Calculated properties

LAK on r2SCAN geometries predicts that an O atom (bonded to 1 In and 3 Zn; 2.77 Å from the defect) at interstitial H (charge -1; as H on metal; nearest metals In at 1.9 Å, Zn at 2.1 Å, Ga at 2.1 Å, Zn at 2.3 Å and In at 3.1 Å) in InGaZnO4 (amorphous) (remark: such values missed their lab check; a learned potential made the glass; usually not the lowest form at this charge) has a ¹⁷O quadrupole coupling C_Q (eQV_zz/h) of 2.97 MHz.

r2SCAN with semicore states predicts that an O atom (bonded to 1 In and 3 Zn at 1.94 to 2.13 Å) in amorphous oxide with a metal composition of In:Ga:Zn = 3:1:2 (quenched sample no. 4, free of defects) (remark: such values missed their lab check; a learned potential made the glass) has a ¹⁷O quadrupole coupling C_Q (eQV_zz/h) of -1.81 MHz.

DFT-r2SCAN gives an O atom (bonded to 3 In; 2.62 Å from the defect) at interstitial H (charge -1; as H on metal; nearest metals In at 1.7 Å, In at 2.1 Å, In at 3.1 Å, In at 3.5 Å and Ga at 4.0 Å) in amorphous oxide with a metal composition of In:Ga:Zn = 3:1:1 (remark: such values missed their lab check; a learned potential made the glass; usually not the lowest form at this charge; includes a lasting rearrangement of the glass) a ¹⁷O quadrupole coupling C_Q (eQV_zz/h) of 5.80 MHz and a quadrupole asymmetry parameter η of 0.11.

DFT-r2SCAN gives an O atom (bonded to 2 Ga and 2 Zn; 2.92 Å from the defect) at an O vacancy holding two H (charge +2; as one H on metal and a hydroxyl; the missing O was bonded to 1 In, 1 Ga and 2 Zn; nearest metals Ga at 1.7 Å, Zn at 2.1 Å, Zn at 2.3 Å, In at 2.8 Å and Ga at 3.5 Å) in amorphous oxide with a metal composition of In:Ga:Zn = 1:3:2 (remark: such values missed their lab check; a learned potential made the glass) a ¹⁷O quadrupole coupling C_Q (eQV_zz/h) of 2.88 MHz and a quadrupole asymmetry parameter η of 0.72.

DFT-r2SCAN gives an O atom (bonded to 1 In and 3 Zn; 3.06 Å from the defect) at an O vacancy (charge +2; the missing O was bonded to 2 In and 2 Zn; nearest metals Zn at 1.8 Å, In at 2.3 Å, Zn at 2.9 Å, In at 2.9 Å and Zn at 3.2 Å) in amorphous oxide with a metal composition of In:Ga:Zn = 2:1:2 (remark: such values missed their lab check; a learned potential made the glass) a ¹⁷O quadrupole coupling C_Q (eQV_zz/h) of -2.81 MHz and a quadrupole asymmetry parameter η of 0.33.

DFT-r2SCAN gives an O atom (bonded to 4 In; 3.88 Å from the defect) at interstitial H (charge -1; as a hydroxyl; nearest metals Ga at 2.5 Å, Zn at 2.7 Å, In at 2.7 Å, Zn at 3.1 Å and In at 3.2 Å) in amorphous In-Ga-Zn oxide (In:Ga:Zn = 4:1:1) (remark: such values missed their lab check; a learned potential made the glass; it may ionize in a larger cell; metals trap two of the electrons, and in HSE06 such forms are almost never as stable as charge +1) a ¹⁷O quadrupole coupling C_Q (eQV_zz/h) of 3.04 MHz and a quadrupole asymmetry parameter η of 0.55.

HSE06 on r2SCAN geometries predicts that an O atom (bonded to 4 In at 2.07 to 2.42 Å) in amorphous oxide with a metal composition of In:Ga:Zn = 5:1:6 (quenched sample no. 3, free of defects) (remark: such values missed their lab check; a learned potential made the glass) has a ¹⁷O quadrupole coupling C_Q (eQV_zz/h) of 2.43 MHz.

r2SCAN with semicore states predicts that an O atom (bonded to 1 Ga and 3 Zn at 1.88 to 2.07 Å) in amorphous In-Ga-Zn oxide (In:Ga:Zn = 1:3:6) (defect-free, quenched sample 1) (remark: such values missed their lab check; a learned potential made the glass) has a ¹⁷O quadrupole coupling C_Q (eQV_zz/h) of -3.27 MHz.